{"formula": "an isolated pair of neutral C and Ru atoms", "case": "lowest electronic state found, classical scattering by the repulsive part of the potential, by centre-of-mass energy", "xc": "scalar-relativistic LDA", "remark": "not checked against measurements", "momentum-transfer cross section at 100 eV [Å²]": 2.26, "momentum-transfer cross section at 300 eV [Å²]": 1.42, "momentum-transfer cross section at 1000 eV [Å²]": 0.682, "momentum-transfer cross section at 3000 eV [Å²]": 0.302}